Computed values

[ωB97M-V//ωB97X-D3(BJ)] gaseous Ti(NMe2)2(OH)2, name: bis(dimethylamido)dihydroxotitanium: Ti 3d share of the extra electron's orbital in the relaxed anion = 86 %, O 2p share of the extra electron's orbital in the relaxed anion = 4 %, share of the extra electron's orbital in the relaxed anion that lies outside the free atoms' occupied shells = 6 %, root-mean-square radius of the extra electron's orbital in the relaxed anion = 1.2 Å
[DD-PBE0 on HSE06 geometries] α-Al2O3 [R-3c], interstitial H next to interstitial H, charge -1, spin 1/2, about C1 symmetry, nucleus: H with 2 Al at 1.91 to 1.94 Å and 6 O at 2.01 to 2.05 Å, part of the defect and with the most spin (remark: this charge is never the stable one): isotropic ¹H hyperfine coupling a = 1434 MHz, axial ¹H hyperfine coupling b (A∥ = a + 2b) = 8.34 MHz, net spin on the atom (in its Voronoi cell) = 0.665 electrons
[PBEsol on HSE06 geometries] 4H-SiC, Fe_{Si} defect, 4H polytype, charge +1, spin 3/2, on the hexagonal site of Si, about C3v symmetry, nucleus: Si with 4 C at 1.87 to 1.89 Å, 3.13 Å from the atom with the most spin, mean of 3 alike (remark: the ground state is unsure; not a gapped ground state in this method; the isotropic part lacks core polarization): isotropic ²⁹Si hyperfine coupling a = -12.0 MHz, axial ²⁹Si hyperfine coupling b (A∥ = a + 2b) = -1.37 MHz
[B3LYP-D4/C-PCM] first transition state in the aqueous cleavage of the Si-Si bond of SiH2(SiH3)-SiH3 (a cluster model of silicon) by HO2⁻ (keeping its O-O bond), 3 further explicit waters, etchant at 1 mol/L, associative path; at this point: Si-O forms: Si-Si distance (bond to the leaving group) = 2.342 Å, magnitude of the imaginary frequency = 89 cm-1, Si-O distance (forming bond) = 2.347 Å, angle between the forming bond and the bond to the leaving group = 86 degrees